Simulation summary

formula & symmetry & system & method & result \\
\hline
strontium zirconate (SrZrO3) & Pnma & Ge on the O site (Ge_{O}) (site 1 of 2), site fraction 1/24 & DFT (r2SCAN) & calculated largest gap near EF 1.537 eV; calculated ε(lowest unoccupied) − ε(highest occupied) 0.885 eV \\
LiO2 & Pbca & (001) surface, 11.0 Å film & DFT (PBEsol) & calculated band gap 0.38 eV \\